{"formula": "ReSeI", "sg": "I-4m2, tetragonal", "xc": "HSE06", "calculated band gap [eV]": 0.66}